Ga₅Al₃AsSb₇ (Pmm2), neutral gallium monovacancy (site 2 of 3), 32-atom cell, from the pure elements by PET-MAD-S 1.6 (machine-learned potential) => defect formation energy 2.5 eV
LiAg₃Hg₂Si₂Se₈ (P1) by HSE06 (remark: doubtful: it includes the strain energy of another functional's geometry) => alloy formation enthalpy from the Pmn21 parent compounds Li₂HgSiSe₄ and Ag₂HgSiSe₄ -0.599 meV per atom
KN₃ (potassium azide) (R3̄m), (112̄0) surface, 10.3 Å film by N12-SX => CBM depth below vacuum 1.0 eV
CrB-type tantalum monoboride, cadmium substitutional on tantalum, 1 in 14 by mBEEF => near-Fermi-level density of states (DOS, window half-width ≈ 0.4 eV) 0.235 states/eV per atom
Bi2Sb2Se3Te3 (P2/m) by rVV10 => atomic volume 32 Å^3/atom
Na₂TlSbI₆ (R3), neutral sodium monovacancy (site 1 of 2), 30-atom cell, from the pure elements by PET-OMat-S (machine-learned potential) => defect formation energy 2.8 eV
Ga₅As₃Se₃ (Pmm2), sulfur substitutional on arsenic (site 1 of 2), 1 in 12 by HSE06 => substitution energy E_sub 0.9 eV
Ca₂BN₂F (Pnma), silicon substitutional on boron, 1 in 8 by HSE06 => cell parameter a 9.208 Å, cell length b 3.669 Å, c 10.12 Å, mean dopant–neighbour distance over the 2 closest atoms 1.619 Å, change in cell volume per atom 2.119 %
(010) VHf₂NbC₄ surface (C2/m), 4.7 Å film by MACE-MPA-0 (machine-learned potential) => surface formation energy 2.9 J/m2
Ag₄In₅ (C2/m) by PET-OMat-S (machine-learned potential) => GH 7.92 GPa, Hill Young's modulus EH 22.50 GPa, VRH Poisson's ratio 0.420, isotropic aggregate VP 2.682 km s⁻¹, shear sound speed (polycrystalline) 0.995 km s⁻¹, Debye temperature ΘD from the average sound velocity 117.9 K
(100) Hf₂PdSi₂ surface (C2/m), 8.9 Å film by PBEsol => near-Fermi-level density of states (DOS, window half-width ≈ 0.2 eV) 0.599 states/eV per atom
Ba₂Se₃ (P1̄) by PBEsol => atomic volume 33 Å^3/atom
Sc₅Sb₃S (P3̄1m) by r2SCAN => cell parameter a 8.456 Å, c 6.190 Å
SrNi2Ga2 (Fddd), (001) surface, 9.4 Å film by PET-OMat-S (machine-learned potential) => surface formation energy 1.2 J/m2
Ga₂AlNP₂ (I4̄m2) by PBEsol => shear sound speed (polycrystalline) 3.763 km s⁻¹, Debye temperature ΘD from the average sound velocity 485.6 K
La₂Sc₃ (R3̄m) by r2SCAN+SOC (remark: doubtful: it includes the strain energy of another functional's geometry) => heat of formation 0.1 eV/atom